Calculated properties

[SevenNet-0 (machine-learned potential)] TaRuCoGa [F-43m]: speed of sound (longitudinal, polycrystalline) = 4.609 km s⁻¹, polycrystalline transverse sound velocity = 1.606 km s⁻¹, Debye characteristic temperature from elastic data = 224.4 K
[PBEsol] orthorhombic Ag4 Ba2 Ge1 Sn3 [Amm2, orthorhombic]: speed of sound (longitudinal, polycrystalline) = 3.622 km s⁻¹, polycrystalline transverse sound velocity = 1.950 km s⁻¹, Debye characteristic temperature from elastic data = 221.6 K
[PBEsol] monoclinic Ag2 Ca2 Cu1 Ni7 [Pm, monoclinic]: speed of sound (longitudinal, polycrystalline) = 5.248 km s⁻¹, polycrystalline transverse sound velocity = 2.808 km s⁻¹, Debye characteristic temperature from elastic data = 390.7 K
[LDA] Na2LiRhH6 [Fm-3m]: speed of sound (longitudinal, polycrystalline) = 5.639 km s⁻¹, polycrystalline transverse sound velocity = 3.494 km s⁻¹, Debye characteristic temperature from elastic data = 553.8 K
[PBEsol] monoclinic As3 Be2 P1 Si2 [C2, monoclinic]: speed of sound (longitudinal, polycrystalline) = 6.672 km s⁻¹, polycrystalline transverse sound velocity = 4.023 km s⁻¹, Debye characteristic temperature from elastic data = 502.8 K
[PET-OMat-S (machine-learned potential)] orthorhombic As4 B1 Ga7 In4 P8 [Fmm2, orthorhombic]: speed of sound (longitudinal, polycrystalline) = 5.098 km s⁻¹, polycrystalline transverse sound velocity = 2.942 km s⁻¹, Debye characteristic temperature from elastic data = 343.8 K
[PBEsol] rhombohedral Al4 Co1 Pt3 [R3, rhombohedral]: speed of sound (longitudinal, polycrystalline) = 5.056 km s⁻¹, polycrystalline transverse sound velocity = 2.505 km s⁻¹, Debye characteristic temperature from elastic data = 348.6 K
[PBEsol] monoclinic Ag2 Pt2 Ta1 [Cm, monoclinic]: speed of sound (longitudinal, polycrystalline) = 4.376 km s⁻¹, polycrystalline transverse sound velocity = 2.217 km s⁻¹, Debye characteristic temperature from elastic data = 294.4 K
[PBEsol] orthorhombic Ga1 Hf4 Sb2 Zr2 [Amm2, orthorhombic]: speed of sound (longitudinal, polycrystalline) = 4.494 km s⁻¹, polycrystalline transverse sound velocity = 2.487 km s⁻¹, Debye characteristic temperature from elastic data = 299.9 K
[PBEsol] Pd2Co3NiSn8 [P1]: speed of sound (longitudinal, polycrystalline) = 4.551 km s⁻¹, polycrystalline transverse sound velocity = 2.385 km s⁻¹, Debye characteristic temperature from elastic data = 301.7 K
[PBEsol] Sr6LiMgPd6 [C2/m]: speed of sound (longitudinal, polycrystalline) = 3.633 km s⁻¹, polycrystalline transverse sound velocity = 1.933 km s⁻¹, Debye characteristic temperature from elastic data = 220.2 K
[PBEsol] V6Pd3NiAg2 [C2/m]: speed of sound (longitudinal, polycrystalline) = 5.779 km s⁻¹, polycrystalline transverse sound velocity = 2.966 km s⁻¹, Debye characteristic temperature from elastic data = 413.9 K